## β-tellurium dioxide, Al_Te center
r2SCAN+rVV10 with HSE06 band edges results
remark: further charges may be stable
unpaired electrons (charge 0): 1
unpaired electrons (charge -1): 0.00

## zinc bromide (ZnBr₂) (#142), O_Br center, position 16d, fractional coordinates 0, 0.25, 0.0, growth limit with the lowest E_form for this defect
r2SCAN+rVV10 with HSE06 band edges results
remark: further charges may be stable
formation energy with Fermi level in mid gap: 2.26 eV

## TaV₂O₆ (#136), (100) facet, 3 O termination above TaV₂
DFT-r2SCAN results
work function: 5.90 eV

## CuAu-ordered InGaP₂ (#115), P_In center
DFT-HSE06 results
transition level above valence band (+2/+1): 1.06 eV
transition level below conduction band (+2/+1): 0.70 eV
transition level above valence band (+1/0): 1.10 eV
transition level below conduction band (+1/0): 0.66 eV
transition level above valence band (0/-1): 1.74 eV
transition level below conduction band (0/-1): 0.02 eV

## monoclinic HfO2 (P21/c), C on O's site next to Ti on Hf's site
DFT-HSE06 results
remark: C_O–Ti_Hf(+6) may not be converged
net spin moment (charge +6): 0 μB

## ZnₓPb₁₋ₓTe (x = 0.857) (#216), disordered solid solution
DFT-HSE06 results
remark: The cell didn't keep the structure that is given, since its atoms moved up to 1.4 Å from their sites, so its values are those of a distorted form
computed band gap: 1.74 eV

## PtSnO4 (I41md), (211) surface, ending in O over Pt, O, O and Sn
DFT-r2SCAN results
mean surface energy: 1.91 J/m²
empty surface states below conduction bottom: 0.88 eV
mean tensile surface stress averaged over directions: 0.5 N/m

## Ta₂Ni₃S₈ (#55), Cl_S center, 4h position, fractional coordinates 0.08, 0.36, 0.5
DFT-HSE06 results
remark: further charges may be stable
transition level above valence band (+1/0): 0.62 eV
transition level below conduction band (+1/0): 0.46 eV

## Na₄MgGe₂Se₆ (#5), (001) facet, a half layer of Na termination above Se, from the bulk band edges
DFT-r2SCAN results
ionization energy: 3.80 eV

## orthorhombic scandium molybdate, Zr_Sc center
r2SCAN with HSE06 band edges results
remark: further charges may be stable
transition level above valence band (+1/0): 3.95 eV
transition level below conduction band (+1/0): 1.19 eV

## high-pressure monoclinic niobium trisulfide, Va_Nb⁰ center, 2e site (0.34, 0.25, 0.04), under Nb-rich conditions
r2SCAN+rVV10 results
formation energy: 4.87 eV

## Mg₃ZnO₄ (#65), (201) facet, Mg₃ZnO₄ termination above Mg₃ZnO₄, from the bulk band edges
DFT-r2SCAN results
ionization energy: 5.32 eV